compound; case; theory; remark; k∥-conserving fraction of electron reflection; interband reflection probability of electrons
C/Ir(111) (fcc Ir) at 7.8 C atoms/nm² after random deposition and annealing; sample-averaged (N = 2), 102 Å² surface area per cell; r²SCAN; not checked against measurements; 0.28; 0.53